Simulation summary

1. ordered MgS₀.₅Se₀.₃₇₅Te₀.₁₂₅ in P3m1, neutral V_S (site 3 of 4), vs. pure elements, 48 atoms/cell: r²SCAN energy of formation 4.91 eV
2. Ti₂CN in R3̄m, neutral V_Ti (next to 3 C and 3 N), vs. pure elements, 32 atoms/cell: PET-OMat-S (machine-learned potential) energy of formation 5.73 eV
3. ScGa₂Al₃N₆ in Cm, neutral Sc_Ga (site 1 of 2), vs. pure elements, 36 atoms/cell: PET-OMat-S (machine-learned potential) energy of formation -2.09 eV
4. Hf₅N₅O₂ in C2/m, neutral V_N (site 3 of 3), vs. pure elements, 36 atoms/cell: optB88-vdW (remark: doubtful: it includes the strain energy of another functional's geometry) energy of formation 4.56 eV
5. ordered Ge₀.₅Si₂.₅N₄ in Pm, neutral V_N (site 2 of 8), vs. pure elements, 28 atoms/cell: PBE energy of formation 4.98 eV
6. ordered W₀.₅Mo₀.₅O₃ in P4cc, neutral V_O (next to 1 W), vs. pure elements, 32 atoms/cell: PBEsol (remark: doubtful: the cell's symmetry or starting geometry may have kept it from a lower structure) energy of formation 2.80 eV
7. ordered W₀.₅Mo₀.₅N in P6₃/mmc, neutral Mo_W, +0.75% biaxial strain in the (0001) plane of the ordered structure, 32-atom supercell, referenced to the pure elements: PBE energy of formation -0.56 eV
8. Zr₄H₇O in P4̄3m, neutral Zrᵢ, vs. pure elements, 24 atoms/cell: LDA (remark: doubtful: it includes the strain energy of another functional's geometry) energy of formation 5.28 eV